Within LDA, InAl3P3As [Pmm2] (+0.75% biaxial strain in the (001) plane) is found to have an atomic volume of 21.9 Å3/atom.

Within rVV10, Ba2TeI2 [R-3m] is found to have an E_form of -1.99 eV atom⁻¹.